- monoclinic KBiO2(100) surface [C2/c], 15.9 Å film: HSE06 E_vac − E_CBM 2.86 eV
- trigonal AgAlS2 [P3m1], Bi substituting for Ag (BiAg), 1 in 9: DD-r2SCANH (remark: doubtful) calculated widest DOS gap near the Fermi level E_F 1.192 eV; vs experimental value: undoped AgAlS2 (chalcopyrite, I-42d): band gap = 3.13 eV